Calculated properties

1. Mg3Ni2In4 (space group C2/m): r2SCAN elastic constant C44 40.7 GPa, elastic constant C55 20.0 GPa, elastic constant C66 33.1 GPa, elastic constant C15 8.9 GPa, elastic constant C25 1.5 GPa, elastic constant C35 8.2 GPa
2. Ca3MoN3 (space group P63/m): r2SCAN elastic constant C11 68.2 GPa, elastic constant C12 40.6 GPa, elastic constant C13 29.1 GPa, elastic constant C33 135 GPa, elastic constant C44 43.3 GPa